Simulation summary

compound  symmetry  case  functional  remark  theoretical band gap [eV]
NaRhS2  P-3m1  (11-20) surface, 7.2 Å film  HSE12s  -  1.4
intermetallic CaAuIn (100)  Pnma  3.6 Å film  HSE06  -  0.0
intermetallic TaNbWRu  F-43m  -  HSE06  -  0.0
Pb4GeTe5 (110)  I4  14.2 Å film  HSE06  -  1.6
intermetallic Rh2AgSn4 (10-11)  R-3m  7.3 Å film  r²SCAN  -  0.0
GaAlPSb  Cm  -  HSE06@PBE  -  1.0
strontium gold bismuth antimonide (Sr4Au4BiSb)  P4/m  -  optB88-vdW  -  0.0
La2AsTe (110)  P4/mmm  15.6 Å film  PBEsol  -  0.0
strontium lead sulfide (Sr4PbS5)  I4/mmm  (100) facet, 6.3 Å film  GAM  doubtful: the gap is so narrow that the bands may be crossed or inverted  0.1
Ba2Sc2O2Te3  C2/m  -  HSE06  -  1.8
lanthanum chromium oxide (La3CrO)  Pm-3m  -  WC  -  0.0
zirconium tantalum tungsten carbide (ZrTa2WC4)  I-4m2  (100) facet, 4.5 Å film  HSE06  -  0.0
CuIrPt2Ni4Al8  C2/m  -  HSE06  -  0.0
rubidium nickel indium chloride (RbNiInCl6)  P312  (11-20) facet, 12.7 Å film  SOGGA  -  0.8
BaSrBiF2  I4mm  (100) surface, 4.1 Å film  r²SCAN  -  0.0
magnesium silver chloride (MgAgCl3)  R-3  (11-20) facet, 13.0 Å film  HSE06  -  4.4
Bi3SbO2S4  Cm  -  GW (G₀W₀@r²SCAN)  -  2.0
AcZnPO  P4/nmm  -  HISS  -  1.6
Ta2NbSiC4 (11-20)  P3m1  6.6 Å film  PBEsol  -  0.0
Ag2CdSnS2Se2  P1  -  r²SCAN  -  0.4
CoAu3Ni3  Imm2  -  HISS  -  0.0
intermetallic Sr3Au2Ga4  C2/m  -  HSE06  -  0.0
rhodium antimonide (Rh2Sb)  Pnma  (100) facet, 8.5 Å film  PBEsol  -  0.0
ordered Mg0.5Zn0.5Sc  P4/mmm  -  HISS  -  0.0